{"formula": "Sc3SiS2", "sg": "No. 71", "xc": "r2SCAN", "shear modulus [GPa]": 66, "Young's modulus [GPa]": 160}
{"formula": "Ta2NiTeSe4", "sg": "No. 63", "xc": "r2SCAN+rVV10", "density [g/cm³]": 7.77, "energy above competing phases [meV/atom]": 19, "cohesive energy [eV/atom]": 5.10, "states at Fermi level [per eV per atom]": 0.23}
{"formula": "CsLi17Nb18O36", "sg": "No. 147", "xc": "PBEsol", "bulk modulus [GPa]": 129}
{"formula": "Th5N4H8", "sg": "No. 2", "xc": "r2SCAN", "bulk modulus [GPa]": 112}
{"formula": "CaRhO3", "sg": "No. 12", "xc": "r2SCAN", "remark": "the magnetic order is undecided", "magnetic moment [μB/atom]": 0.20}
{"formula": "ScTaRe3Al", "sg": "P63mc", "xc": "r2SCAN", "magnetic moment [μB/atom]": 0.00}
{"formula": "DyUO4", "sg": "No. 227", "xc": "r2SCAN", "formation energy [eV/atom]": -3.78}
{"formula": "orthorhombic CuGeO3", "sg": "No. 51", "case": "compare: mixture", "xc": "RPBE against the same mixture relaxed again", "energy in RPBE above the mixture of its competing phases [meV per atom]": -60}
{"formula": "Be9C3N2", "sg": "No. 119", "case": "neutral N-site vacancy (VN)", "xc": "r2SCAN", "change of the net moment by a vacancy [μB]": 1}
{"formula": "Hg3Pb", "sg": "No. 63", "xc": "r2SCAN", "magnetic moment [μB/atom]": 0.00}
{"formula": "TiNbCuZnGa4(112) slab", "sg": "No. 123", "xc": "r2SCAN", "surface energy [J/m2]": 1.44}
{"formula": "TaS2Br2", "sg": "No. 12", "case": "H interstitial (H_i)", "xc": "the study of a defect (r2SCAN+rVV10, against HSE06's band edges)", "defect's formation energy in mid-gap, under the growth that favours it [eV]": 1.34}
{"formula": "LaNiC2", "sg": "No. 38", "xc": "optB86b-vdW", "density [g/cm³]": 6.69, "energy above competing phases [meV/atom]": -37, "states at Fermi level [per eV per atom]": 0.55}
{"formula": "VCo2", "sg": "No. 136", "xc": "r2SCAN", "bulk modulus [GPa]": 205}
{"formula": "Sr8GeSi7P16", "sg": "No. 82", "xc": "r2SCAN", "density [g/cm³]": 3.29, "energy above competing phases [meV/atom]": 21, "cohesive energy [eV/atom]": 4.09}
{"formula": "LiFeAs2O7", "sg": "No. 5", "observed": "ordered moment = 4.28 μB (for Fe, incommensurate spiral structure, neutron powder diffraction)", "xc": "r2SCAN+U", "largest atomic moment [μB]": 4.01, "magnetisation [T]": 0.00, "lead of parallel spins over the best other order [meV per magnetic atom]": -19}